Simulation summary

We ran DFT (PBEsol) on CdZn2Te3 in Cmc2_1 (remark: doubtful) and found that its ε(0) is 11.2.

We ran DFT (PBEsol) on ZnLa2BaSe5 in I4/mcm (on the lattice of BaLa2ZnS5) (remark: doubtful) and found that its ε(0) is 17.7.

When CuAuRb2Se2 in C2/m (on the lattice of Cs2AuCuSe2) is calculated with r2SCAN+D3(BJ)-ATM, the ε(0) is 8.6.

We ran r2SCAN meta-GGA on ordered KNaS0.5Se0.5 in P4mm and found that its ε(0) is 8.1.

We ran DFT (PBEsol) on CdSbS2Br in C2/m and found that its ε(0) is 41.8.

We ran DFT (PBEsol) on SnTi2Sr3O9 in P-3m1 (-2.4% uniaxial strain along [11-20]) and found that its ε(0) is 129.7.

We ran DFT (PBEsol) on Sn2HfSiO8 in Cmm2 and found that its ε(0) is 15.0.

When Mg2BaAs2O8 in R-3 (at 6 GPa) is calculated with r2SCAN+D4, the ε(0) is 8.0.

When TiSrO3 in P2_1/m is calculated with r2SCAN+D3(BJ)-ATM, the ε(0) is 9.9. Experimentally, TiSrO3 (perovskite, Pm-3m) has a static permittivity of 300 (298 K).

We ran DFT (PBEsol) on Sr4ZnCdAs4 in Cm (on the lattice of Ca4ZnCdAs4) (remark: doubtful) and found that its ε(0) is 15.7.

We ran r2SCAN+D3(BJ)-ATM on NaAg2ScCl6 in R-3 and found that its ε(0) is 9.8.

When ordered In0.6Al0.4N in Imm2 is calculated with r2SCAN meta-GGA (remark: doubtful), the ε(0) is 10.7.

We ran r2SCAN+D3(BJ) on ordered K1.5Li0.5O in Ibam and found that its ε(0) is 8.9.

We ran r2SCAN meta-GGA on ordered Ga0.2Al0.8P0.2As0.8 in Imm2 (at 3 GPa) and found that its ε(0) is 10.3.

We ran DFT (PBEsol) on AlZn2AgTe4 in I-42m (remark: doubtful) and found that its ε(0) is 11.5.

When NbLiSe3 in R3c is calculated with r2SCAN meta-GGA (remark: doubtful), the ε(0) is 32.9.

We ran DFT (PBEsol) on ordered Mg0.25Zn0.75GeO3 in C2 and found that its ε(0) is 10.9.

When BiBaO2I in I4mm (+4.5% shear strain between [100] and [001]) is calculated with r2SCAN meta-GGA, the ε(0) is 25.6.

We ran DFT (PBEsol) on BiLaSr2O6 in R-3 and found that its ε(0) is 21.1.

We ran r2SCAN meta-GGA on SrCa3Sn2O8 in Pm and found that its ε(0) is 11.6.

When CdSb2PbO6 in R3 is calculated with r2SCAN meta-GGA, the ε(0) is 10.5.

When ScCuCl4 in I-4 is calculated with DFT (PBEsol), the ε(0) is 5.3.

We ran r2SCAN meta-GGA on SnCdNa2Br6 in R3 and found that its ε(0) is 15.4.

When Bi2O2S in Pnnm is calculated with DFT (PBEsol) (remark: doubtful), the ε(0) is 211.3.